Computed values

iron digermanide (FeGe2) (Fmmm), (110) in-plane biaxial strain of +2% | RPBE (remark: doubtful: the run may have ended in a false, metastable or unconverged electronic or spin state) | electronic density of states near the Fermi level (within about 0.4 eV): 0.452 states/eV per atom | max. atomic spin moment ms: 1.452 Bohr magnetons; vs experiment: unstrained FeGe2 (I4/mcm): ordered moment 1 μB (for Fe, 4.2 K, approximate)
NbS8VW2 (Pmm2) | r2SCAN+rVV10 | electronic density of states near the Fermi level (within about 0.4 eV): 0.175 states/eV per atom | spin polarization near EF: -33.16 %